Computed values

acetic acid adsorbed on fluorinated bixbyite In2O3(111), with 3.4 bridging F per nm², coverage 0.56 per nm², intact
functional: RPBE-D3//r2SCAN+rVV10
remark: not checked against measurements
adsorption energy, negative when adsorption is favourable: -1.16 eV

AlHMe2 adsorbed on bare C54-TiSi2(001), coverage 0.64 per nm², intact
functional: rev-vdW-DF2
remark: not checked against measurements; the thin slab distorts; counts from the monomer, though the vapour can be largely dimers; the surface is metastable, as it has a lower form; at best metastable, as a reacted form is lower in r2SCAN+rVV10
adsorption energy, negative when adsorption is favourable: -2.03 eV

chlorine adatom on silicon (111) whose top-layer atoms each carry one hydrogen atom, θ = 0.87 nm⁻²
functional: ωB97M-V//r2SCAN+rVV10
remark: not checked against measurements; a bond of the surface opens
adsorption energy, negative when adsorption is favourable: -1.38 eV
adsorption energy per half Cl2 molecule consumed, free Cl2 as reference: -0.13 eV

HCl adsorbed on Rh(111) with an Cl precoverage of 4.0 nm⁻², slab area 1.01 × 10⁻¹⁴ cm² per cell
functional: r2SCAN+rVV10//rev-vdW-DF2
remark: the same calculation in rev-vdW-DF2 missed its lab check on clean surfaces; an adsorbed state may be short-lived; the slab's lower magnetic state isn't used
surface binding energy of the adsorbate, E_b (negative if bound): -0.45 eV
adsorption energy difference from the bare surface (positive if weaker): -0.01 eV